| Crystal | Space group | System | Method | Remark | Result |
|---|---|---|---|---|---|
| SrYAl$_{4}$ | F$\bar{4}$3m | neutral Sr$_\text{i}$, 24 atoms/cell | HSE06 | - | DOS near E$_{F}$ (about ±0.4 eV) 0.356 states/eV per atom |
| BaPb3 | - | (0001) film, about 14 Å thick | HISS | - | WF 3.2 eV |
| (100)-oriented ordered In$_{0.2}$Ga$_{0.8}$As surface | I$\bar{4}$m2 | 4.1 Å thick film | r²SCAN | - | electron affinity χ 3.7 eV |
| Fe2PdNi6 | C2/m | - | EAM (force field) | - | bulk modulus B$_{0}$ 155 GPa |
| (001)-oriented V$_{2}$Al$_{3}$ surface | P4$_{1}$32 | 8.3 Å thick film | PBEsol | - | WF 4.3 eV |
| CuAu-ordered CuInS$_{2}$ | - | Ta$_\text{In}$, on 1 of 8 sublattice sites | r²SCAN | - | cell length a 3.957 Å; lattice constant c 5.402 Å; average distance from the dopant site to its 4 nearest neighbors 2.339 Å; relative change in volume per atom -0.338 % |
| Ba$_{2}$Mg$_{2}$Ga | P$\bar{1}$ | Cd$_\text{Ga}$, on 1 of 6 sublattice sites | PBEsol | - | DOS near E$_{F}$ (about ±0.4 eV) 0.741 states/eV per atom |
| Ni2CuAl4 | I4/mmm | - | r²SCAN | - | V/N 13 Å³ per atom |
| Ga$_{3}$Al$_{3}$P$_{5}$As | P2 | neutral Ga$_\text{Al}$ (next to 4 P), 24-atom supercell, elemental reference states | PBEsol | - | formation energy 0.3 eV |
| YPt4Ga2Al | R-3m | Si substituting for Al, 1 in 4 | r²SCAN | - | DOS near E$_{F}$ (about ±0.4 eV) 0.265 states/eV per atom |
| Pu4SbP3 | Pm-3m | - | HSE12s | - | calculated electronic band gap 0.0 eV |
| ordered PtSe$_{1.5}$Te$_{0.5}$ | C2/m | isolated sheet, 1-layer slab | LDA | - | ionisation energy 5.3 eV |
| La$_{2}$Rh$_{3}$GaSi$_{4}$ | P$\bar{4}$m2 | neutral v$_\text{Rh}$ (4-fold site), 30-atom supercell, elemental reference states | HSE06 | doubtful: it includes the strain energy of another functional's geometry | formation energy 1.7 eV |
| Cu$_{2}$ZnSiS$_{4}$ | Pmn2$_{1}$ | Sb$_\text{Si}$, on 1 of 4 sublattice sites | BEEF-vdW | - | net μ$_{spin}$ per cell 0.998 μB; maximum atom-resolved spin moment 0.137 μB |
| (010)-oriented RhSnTe surface | P2$_{1}$/c | 9.9 Å thick film | PBEsol | - | WF 4.7 eV |
| Ti$_{3}$Ta$_{3}$GeSi$_{2}$ | P$\bar{6}$2m | - | HISS+SOC | - | V/N 16 Å³ per atom |
| ordered Al$_{1.5}$Ga$_{2.5}$C$_{3}$ | Pm | - | PBEsol+D3(BJ) | doubtful: it includes the strain energy of another functional's geometry | E$_{form}$ 0.3 eV per atom |
| (010)-oriented Rh$_{2}$Ni surface | Pmmn | 9.2 Å thick film | r²SCAN | - | specific surface energy 2.6 J m⁻² |
| BaTiS$_{4}$ | C2/c | - | r²SCAN+D3(BJ) | doubtful | m$_{h}$* (harmonic average over directions) 1.120 m₀ |
| Mg$_{3}$Sn$_{5}$O$_{8}$ | P4mm | - | HSE06 | - | average electron effective mass 0.58 m₀ |
| Y5Si3 | P63/mcm | Na substituting for Y (15-fold site), 1 in 20 | HSE06 | - | substitutional energy 1.9 eV |
| BaLa3 | P4/mmm | (110) surface, 5.2 Å film | r²SCAN+SOC | - | DOS near E$_{F}$ (about ±0.2 eV) 1.671 states/eV per atom |
| (001)-oriented foordite SnNb$_{2}$O$_{6}$ surface | - | 5.6 Å thick film | r²SCAN | doubtful: the cells may differ in a second way, such as a distortion that only some of them made, so their differences needn't come from the stated change | electron affinity χ 4.0 eV |
| Ta4WSe10 | - | Bi substituting for Ta (site 4 of 4) in a sheet, 1 in 8 | rMS-RPBEl | doubtful: it includes the strain energy of another functional's geometry | substitutional energy 3.1 eV |
| Hf$_{4}$MnRh$_{3}$ | P4/mmm | - | PBEsol | without LO-TO splitting | highest Γ-point phonon frequency 227 cm⁻¹ |
| TaWMoP$_{3}$ | P$\bar{6}$m2 | Nb$_\text{Ta}$ (site 1 of 2), on 1 of 6 sublattice sites | r²SCAN | - | substitutional energy -0.3 eV |
| Zr$_{4}$CuGa | P4/mcc | - | r²SCAN | - | E$_{form}$ -0.3 eV per atom |
| Ti$_{3}$Pt$_{2}$NiAl$_{3}$ | P$\bar{6}$2m | - | BLYP | - | V/N 16 Å³ per atom |
| CsSc$_{3}$Cu$_{2}$Te$_{6}$ | C2/m | neutral Cu$_\text{Sc}$ (6-fold site), 36-atom supercell, elemental reference states | r²SCAN | - | formation energy 4.6 eV |
| K$_{4}$Cu$_{2}$SbBi | Amm2 | - | r²SCAN | - | shear modulus (VRH average) 8.74 GPa; E$_{VRH}$ 22.79 GPa; Hill-averaged Poisson ratio 0.304; aggregate compressional wave velocity V$_{P}$ 2.844 km s⁻¹; S-wave velocity of the polycrystalline material 1.510 km s⁻¹; elastic-constant Debye temperature T$_{D}$ 156.2 K |
| ZnC | P6$_{3}$/mmc | Ga$_\text{Zn}$, dopant: Ga, 6.25% | HSE06+D3(BJ) | - | DOS near E$_{F}$ (about ±0.4 eV) 0.119 states/eV per atom |
| (100)-oriented Pt$_{8}$Ge surface | I4/mmm | 4.1 Å thick film | r²SCAN | - | calculated electronic band gap 0.0 eV |